DFT results

[r2SCAN meta-GGA] AgNb3O8 in Ibam, #72: static k value = 53.1
[PBEsol+SOC] Ta4NiP in P4/mcc, #124: (1/ρ)(dρ/dT) at 300 K = 0.37 % per K, resistivity ρ at T = 77 K = 13 μΩ-cm, 8 nm wire resistivity at 300 K along the best of three axes = 66 μΩ-cm, current-weighted electron mean free path at 300 K = 2.4 nm, Drude lifetime τ_D at T = 300 K = 7.6 fs, electronic part of the thermal conductivity at 300 K derived from the electrical resistivity via the W–F law = 9.2 W/mK
[r2SCAN meta-GGA] Ca2MgRuO6 in P21/c, #14, at 300 K: κ_L along a = 5.0 W/mK, lattice thermal conductivity κ_l in the b direction = 4.9 W/mK, lattice thermal conductivity along the c axis = 5.8 W/mK
[r2SCAN meta-GGA] TbPtIn in P-62m, #189: plasma frequency ω_p = 3.8 eV, v_F,rms = 0.37 ×10⁶ m/s, Allen–Dynes logarithmically averaged phonon energy = 10 meV, root-mean-square phonon energy ħω_2 weighted by electron–phonon coupling = 12 meV, λ⟨(ħω)²⟩ = 100 meV², energy below which phonons contribute 50% of the EPC constant λ = 11 meV